Computed values

1. AsP₃, Se_As in a sheet, 1 in every 12 substituted: HSE12s calculated max. energy gap near E_F 1.495 eV, calculated occupied-unoccupied gap 1.495 eV, total spin magnetic moment of the cell 1 Bohr magnetons, highest spin magnetic moment among all atomic sites 0.383 Bohr magnetons
2. GaAg₃Ba₄ (space group No. 25), neutral v_Ba (next to 6 Ag and 1 Ga), 32-atom supercell: HSE06 N(E) within ~0.4 eV of E_F 0.637 states/eV per atom
3. Lu₄Sr₂BaO₉ (space group No. 155): r2SCAN m_h* (harmonic average over directions) 1.051 m_0, mixing enthalpy with respect to R32 Ba₃Lu₄O₉ and R32 Sr₃Lu₄O₉ -5.341 meV atom⁻¹
4. InZnRhSr (space group No. 160), (11-20) surface, d_slab = 4.4 Å: optPBE-vdW (remark: doubtful: it includes the strain energy of another functional's geometry) surface energy σ 0.8 J/m²
5. Zn₃S₂Te (space group No. 44): MS1 (remark: doubtful: it includes the strain energy of another functional's geometry) formation energy per atom -0.6 eV per atom
6. V₂ZnMg₃O₈ (space group No. 166): PBEsol V/N 10 Å³/atom
7. Mg3In (space group P63/mmc), neutral In-on-Mg antisite, 24-atom cell: OFR2 N(E) within ~0.4 eV of E_F 0.414 states/eV per atom
8. GaRh₄Sc₃ (space group No. 166), neutral v_Sc (8-fold site), 32-atom cell, chemical potentials of the pure elements: PBEsol formation enthalpy 3.6 eV
9. YMg₅ (space group No. 123), (101) surface, d_slab = 6.7 Å: LDA E_vac − E_F 3.7 eV
10. Fe₃Sr₂O₃Se₂ (space group No. 55), As_Se, 1 in every 8 substituted: PBEsol ΔE_sub 0.9 eV
11. ThBa₂Li₂S₅ (space group No. 12), (100) surface, d_slab = 12.0 Å: HSEsol calculated lowest direct band-gap energy E_dir 2.812 eV
12. Fe₁₃Ge₃ (space group No. 221), Ru_Ge, 1 in every 6 substituted: r2SCAN ΔE_sub 0.1 eV